DFT results

compound; symmetry; system; theory; remark; result
cubic MgNiRhZr; F-43m, no. 216; neutral Zr-on-Mg antisite (ZrMg), supercell size: 32 atoms, reference: pure elements; DFT-r2SCAN; -; formation energy -0.15 eV
Y3InS; Cmcm; -; HISS; -; DOS within ~0.2 eV of E_F 0.629 states/eV per atom
GaAlAsSb; P-4m2; neutral As-on-Ga antisite, 32-atom cell, from the pure elements; DFT-HSE06; doubtful: it includes the strain energy of another functional's geometry; formation energy 1.99 eV
PtS₂Se₂Sn; -; neutral Sn vacancy (VSn) in a sheet, supercell size: 36 atoms, reference: pure elements; PET-OMat-S (machine-learned potential); -; formation energy 3.11 eV
trigonal Cl₆CrNaTl₂; P-3m1, no. 164; (10-10) slab, t_film = 17.9 Å; r²SCAN+rVV10; -; surface formation energy 0.18 J/m2
YNiGe2; Cmcm; -; SOGGA; doubtful: it includes the strain energy of another functional's geometry; formation enthalpy -0.81 eV atom⁻¹
monoclinic LaNiS₃Sc; P2₁/m, no. 11; (010) slab, t_film = 3.7 Å; PET-OMat-S (machine-learned potential); -; surface formation energy 0.68 J/m2
orthorhombic sodium ozonide (NaO₃); Imm2, no. 44; -; DFT-PBEsol; -; "DOS within ~0.2 eV of E_F 0.361 states/eV per atom; mean magnitude of the group velocity on the Fermi surface 2.106 10⁵ m/s"
tetragonal CrZn₃Zr₄; P4/mmm, no. 123; (110) slab, t_film = 6.9 Å; DFT-PBEsol; -; work function Φ 4.11 eV
Sn2GeS6; C2/m; -; r²SCAN+rVV10; -; calculated bandgap 0.85 eV
Ga2SeS; P-3m1; -; rev-vdW-DF2; -; calculated smallest valence-to-conduction band gap at the same k-point 1.076 eV
triclinic potassium trichloride (KCl₃); P-1, no. 2; (001) slab, t_film = 15.2 Å; mTASK; -; calculated bandgap 3.50 eV
monoclinic AlB₂Ga₂P₅; Cm, no. 8; Sn at the Ga position (SnGa) (site 2 of 2), 1 out of 10; r²SCAN+SOC; doubtful: it includes the strain energy of another functional's geometry; substitutional energy 2.25 eV
GdCd2; P6/mmm; (11-20) surface, 4.9 Å film; DFT-r2SCAN; -; work function Φ 3.98 eV
orthorhombic GeSi₂Ti₂V; Cmmm, no. 65; (100) slab, t_film = 10.6 Å; DFT (LDA); -; DOS within ~0.2 eV of E_F 0.694 states/eV per atom
trigonal Al₅As₄GaSb₂; P3m1, no. 156; Zn at the Al position (ZnAl) (site 2 of 5), 1 out of 20; DFT-HSE06; doubtful; "calculated largest gap near E_F 1.005 eV; total spin moment per cell 0.000 μB; maximum local spin moment 0.000 μB"
Ge₄MoW; -; (110) thin film, ≈9 Å thick, Mo → V substitution at the outermost Mo sites; DFT-PBEsol; -; "DOS within ~0.2 eV of E_F 0.723 states/eV per atom; spin polarization near the Fermi level -12.99 %; maximum local spin moment 1.258 μB"
cubic NbSnTi₂; Fm-3m, no. 225; neutral Ti-on-Sn antisite (TiSn), 32-atom supercell; DFT-r2SCAN; -; "average nearest-neighbor outward relaxation at the defect site -0.054 Å; largest displacement of a host atom 0.054 Å"
Cd5ZnSe5Te; Pmm2; -; DFT-PBEsol; -; "calculated largest gap near E_F 0.372 eV; calculated energy gap between occupied and unoccupied states 0.372 eV"
FeSi2; P4/mmm; (001) surface, 15.3 Å film; DFT-r2SCAN; -; DOS within ~0.2 eV of E_F 0.403 states/eV per atom
monoclinic AlBNa₂S₄; C2, no. 5; -; DFT-r2SCAN; -; median energy of optical transitions 7.194 eV
Ca2ZnNSb; P21/m; -; r²SCANh; -; calculated bandgap 1.01 eV
TaW2Mo8; C2/m; (001) surface, 5.9 Å film; DFT-HSE06; -; work function Φ 3.78 eV
Sr2La3ScSn2O12; R3; -; DFT-PBEsol; -; formation enthalpy -2.92 eV atom⁻¹